a dielectric-dependent hybrid + SOC gives β-(In<sub>0.125</sub>Ga<sub>0.875</sub>)<sub>2</sub>O<sub>3</sub>/β-(Al<sub>0.625</sub>Ga<sub>0.375</sub>)<sub>2</sub>O<sub>3</sub>, (010) orientation, at the in-plane lattice constant of β-Ga<sub>2</sub>O<sub>3</sub> a CBO (β-(Al0.625Ga0.375)2O3 relative to β-(In0.125Ga0.875)2O3) of 1.49 eV, a calculated band gap E<sub>g</sub> of β-(In0.125Ga0.875)2O3 of 4.85 eV and a calculated band gap E<sub>g</sub> of β-(Al0.625Ga0.375)2O3 of 6.37 eV.
HSE06 + SOC gives ZnCdSe (56.25% Zn)/MgSeTe (25% Te), (001) orientation, at the in-plane lattice constant of InP a CBO (MgSe<sub>0.75</sub>Te<sub>0.25</sub> relative to Zn<sub>0.5625</sub>Cd<sub>0.4375</sub>Se) of 0.916 eV, a VBO (Zn<sub>0.5625</sub>Cd<sub>0.4375</sub>Se relative to MgSe<sub>0.75</sub>Te<sub>0.25</sub>) of 0.143 eV, a calculated band gap E<sub>g</sub> of Zn<sub>0.5625</sub>Cd<sub>0.4375</sub>Se of 1.78 eV and a calculated band gap E<sub>g</sub> of MgSe<sub>0.75</sub>Te<sub>0.25</sub> of 2.84 eV.
HSE06 + SOC predicts that Ge/CdMgS (25% Cd), (110) orientation, at the in-plane lattice constant of GaAs (remark: this method failed a lab check: barrier for electrons) has a CBO (Cd<sub>0.25</sub>Mg<sub>0.75</sub>S relative to Ge) of 0.118 eV.
HSE06 + SOC predicts that ZnCdSe (12.5% Zn)/ZnSeTe (81.25% Te), (001) orientation, at the in-plane lattice constant of Zn<sub>0.25</sub>Cd<sub>0.75</sub>Se has a CBO (ZnSe<sub>0.1875</sub>Te<sub>0.8125</sub> relative to Zn<sub>0.125</sub>Cd<sub>0.875</sub>Se) of 1.13 eV, a VBO (Zn<sub>0.125</sub>Cd<sub>0.875</sub>Se relative to ZnSe<sub>0.1875</sub>Te<sub>0.8125</sub>) of -0.696 eV, a calculated band gap E<sub>g</sub> of Zn<sub>0.125</sub>Cd<sub>0.875</sub>Se of 1.44 eV and a calculated band gap E<sub>g</sub> of ZnSe<sub>0.1875</sub>Te<sub>0.8125</sub> of 1.87 eV.
HSE06 + SOC gives ZnTe/MgSeTe (25% Te), (001) orientation, at the in-plane lattice constant of Zn<sub>0.5625</sub>Cd<sub>0.4375</sub>Se a CBO (MgSe<sub>0.75</sub>Te<sub>0.25</sub> relative to ZnTe) of -0.468 eV, a VBO (ZnTe relative to MgSe<sub>0.75</sub>Te<sub>0.25</sub>) of 1.25 eV, a calculated band gap E<sub>g</sub> of ZnTe of 2.02 eV and a calculated band gap E<sub>g</sub> of MgSe<sub>0.75</sub>Te<sub>0.25</sub> of 2.80 eV.
HSE06 + SOC predicts that InAlAs (18.75% In)/GaSb, (001) orientation, at the in-plane lattice constant of In<sub>0.625</sub>Al<sub>0.375</sub>As has a CBO (GaSb relative to In<sub>0.1875</sub>Al<sub>0.8125</sub>As) of 0.155 eV, a VBO (In<sub>0.1875</sub>Al<sub>0.8125</sub>As relative to GaSb) of -1.15 eV, a calculated band gap E<sub>g</sub> of In<sub>0.1875</sub>Al<sub>0.8125</sub>As of 1.68 eV and a calculated band gap E<sub>g</sub> of GaSb of 0.688 eV.
HSE06 + SOC predicts that In0.25Ga0.75Sb/In0.5625Al0.4375As on GaSb(001) has a CBO (In<sub>0.5625</sub>Al<sub>0.4375</sub>As relative to In<sub>0.25</sub>Ga<sub>0.75</sub>Sb) of -0.274 eV, a VBO (In<sub>0.25</sub>Ga<sub>0.75</sub>Sb relative to In<sub>0.5625</sub>Al<sub>0.4375</sub>As) of 0.762 eV, a calculated band gap E<sub>g</sub> of In<sub>0.25</sub>Ga<sub>0.75</sub>Sb of 0.400 eV and a calculated band gap E<sub>g</sub> of In<sub>0.5625</sub>Al<sub>0.4375</sub>As of 0.887 eV.
HSE06 + SOC predicts that In<sub>0.4375</sub>Ga<sub>0.5625</sub>As<sub>0.75</sub>P<sub>0.25</sub>/AlGaAs (50% Al), (001) orientation, at the in-plane lattice constant of GaAs has a CBO (Al<sub>0.5</sub>Ga<sub>0.5</sub>As relative to In<sub>0.4375</sub>Ga<sub>0.5625</sub>As<sub>0.75</sub>P<sub>0.25</sub>) of 0.577 eV, a VBO (In<sub>0.4375</sub>Ga<sub>0.5625</sub>As<sub>0.75</sub>P<sub>0.25</sub> relative to Al<sub>0.5</sub>Ga<sub>0.5</sub>As) of 0.323 eV, a calculated band gap E<sub>g</sub> of In<sub>0.4375</sub>Ga<sub>0.5625</sub>As<sub>0.75</sub>P<sub>0.25</sub> of 1.06 eV and a calculated band gap E<sub>g</sub> of Al<sub>0.5</sub>Ga<sub>0.5</sub>As of 1.96 eV.
HSE06 + SOC predicts that InGaAs (37.5% In)/InGaAs (50% In), (001) orientation, at the in-plane lattice constant of In<sub>0.5</sub>Ga<sub>0.5</sub>As has a CBO (In<sub>0.5</sub>Ga<sub>0.5</sub>As relative to In<sub>0.375</sub>Ga<sub>0.625</sub>As) of -0.000128 eV, a VBO (In<sub>0.375</sub>Ga<sub>0.625</sub>As relative to In<sub>0.5</sub>Ga<sub>0.5</sub>As) of 0.0452 eV, a calculated band gap E<sub>g</sub> of In<sub>0.375</sub>Ga<sub>0.625</sub>As of 0.636 eV and a calculated band gap E<sub>g</sub> of In<sub>0.5</sub>Ga<sub>0.5</sub>As of 0.681 eV.
HSE06 + SOC predicts that InAs/In0.3125Al0.6875As on InP(001) has a CBO (In<sub>0.3125</sub>Al<sub>0.6875</sub>As relative to InAs) of 0.961 eV, a VBO (InAs relative to In<sub>0.3125</sub>Al<sub>0.6875</sub>As) of 0.429 eV, a calculated band gap E<sub>g</sub> of InAs of 0.319 eV and a calculated band gap E<sub>g</sub> of In<sub>0.3125</sub>Al<sub>0.6875</sub>As of 1.71 eV.
HSE06 + SOC predicts that In<sub>0.375</sub>Ga<sub>0.625</sub>As<sub>0.8125</sub>Sb<sub>0.1875</sub>/Al<sub>0.5625</sub>Ga<sub>0.4375</sub>As<sub>0.375</sub>Sb<sub>0.625</sub>, (001) orientation, at the in-plane lattice constant of InP has a CBO (Al<sub>0.5625</sub>Ga<sub>0.4375</sub>As<sub>0.375</sub>Sb<sub>0.625</sub> relative to In<sub>0.375</sub>Ga<sub>0.625</sub>As<sub>0.8125</sub>Sb<sub>0.1875</sub>) of 0.948 eV, a VBO (In<sub>0.375</sub>Ga<sub>0.625</sub>As<sub>0.8125</sub>Sb<sub>0.1875</sub> relative to Al<sub>0.5625</sub>Ga<sub>0.4375</sub>As<sub>0.375</sub>Sb<sub>0.625</sub>) of -0.0837 eV, a calculated band gap E<sub>g</sub> of In<sub>0.375</sub>Ga<sub>0.625</sub>As<sub>0.8125</sub>Sb<sub>0.1875</sub> of 0.505 eV and a calculated band gap E<sub>g</sub> of Al<sub>0.5625</sub>Ga<sub>0.4375</sub>As<sub>0.375</sub>Sb<sub>0.625</sub> of 1.37 eV.
HSE06 + SOC predicts that InGaSb (12.5% In)/In<sub>0.3125</sub>Al<sub>0.6875</sub>As<sub>0.75</sub>Sb<sub>0.25</sub>, (001) orientation, at the in-plane lattice constant of GaSb has a CBO (In<sub>0.3125</sub>Al<sub>0.6875</sub>As<sub>0.75</sub>Sb<sub>0.25</sub> relative to In<sub>0.125</sub>Ga<sub>0.875</sub>Sb) of 0.0726 eV, a VBO (In<sub>0.125</sub>Ga<sub>0.875</sub>Sb relative to In<sub>0.3125</sub>Al<sub>0.6875</sub>As<sub>0.75</sub>Sb<sub>0.25</sub>) of 0.579 eV, a calculated band gap E<sub>g</sub> of In<sub>0.125</sub>Ga<sub>0.875</sub>Sb of 0.453 eV and a calculated band gap E<sub>g</sub> of In<sub>0.3125</sub>Al<sub>0.6875</sub>As<sub>0.75</sub>Sb<sub>0.25</sub> of 1.10 eV.